Computed values

When the vanadium interstitial in silicon (Si) (charge +2, spin 3/2, about Td symmetry, nucleus: Si with 4 Si at 2.35 to 2.36 Å, 5.96 Å from the atom with the most spin, mean of 12 alike) is calculated with DD-PBE0 on HSE06 geometries, the spin density integrated over the atom's Voronoi cell is 0.004 electrons.